First-principles data

Task: estimate the RPBE//rev-vdW-DF2 result for the reaction Ti(CH3)(Cp)* → Ti(CH3)* + (Cp)* on Si-terminated TiSi(210) (axes b < c < a) (remark: this method puts whole depositions too far uphill).
Answer: reaction energy (each species adsorbed separately) 1.49 eV